r2SCAN+rVV10 gives the reaction O-Sb(NMe2)2* + H2O → O-Sb(NMe2)(OH)* + HNMe2 (co-reactant's ligand exchange; following O-H* + Sb(NMe2)3 → O-Sb(NMe2)2* + HNMe2; the grafted Sb is bonded to one O of the surface) on alpha-cristobalite SiO2 (101) surface, single silanol coverage 4.9 /nm² (slab model with a 1.63 nm² lateral cell) (remark: the saddle covers only a later part of the step) a Sb-O distance at the transition state (a bond that the reaction forms) of 2.24 Å, a H-O distance at the transition state (a bond that the reaction forms) of 1.27 Å, a H-N distance at the transition state (a bond that the reaction forms) of 1.07 Å, a O-H distance at the transition state (a bond that the reaction breaks, shorter of two) of 1.13 Å, a O-H distance at the transition state (a bond that the reaction breaks, longer of two) of 1.53 Å and a Sb-N distance at the transition state (a bond that the reaction breaks) of 2.23 Å.